DFT results

Ga4ZnCo2Ge (P-1) by rev-vdW-DF2 → net magnetization 0.00 μ_B/atom
ordered Mg0.5Hg0.5In2Se4 (F-43m) by r2SCAN+rVV10 → net magnetization 0.00 μ_B/atom
Ti2Zr2Al2Se4S7 (P-3m1) by vdW-DF3-opt2 → mean atomic volume 21.2 Å³/atom
rock-salt GeS by r²SCAN → net magnetization 0.00 μ_B/atom
SbN9(10-1) surface (P-1) by r2SCAN+rVV10 → surface energy 0.24 J/m^2
MoYB4 (Pbam) by HSE06 → calculated bandgap 0.52 eV; vs measured: band gap 0.28 eV (resistivity vs temperature)
OsCsO4(141) surface (Pbcn) by r2SCAN+rVV10 → surface energy 0.21 J/m^2
NaCa2Hf5Al6C10 (P-3m1) by r²SCAN → formation energy per atom -0.57 eV per atom
Dy15AsO24 (R3) by HSEsol (remark: 4f levels left out) → calculated minimum direct energy gap 4.32 eV, calculated SOC-corrected band gap 4.23 eV
GaTa3Ge5 (C2) by r²SCAN → formation energy per atom -0.23 eV per atom
Al2MgSe4 (R-3m), element: Se by r2SCAN+rVV10 → Se vacancy formation energy E_vac at the surface 4.37 eV
α-Al3Y, elements: metals by r²SCAN → lowest antisite pair formation energy 3.42 eV